When tetragonal strontium titanium niobium oxide Sr₂TiNbO₆ (space group P4/mmm, tetragonal) (+1% uniaxial strain along [100]) is calculated with GGA-PBE, the calculated band gap E_g is 0.0 eV.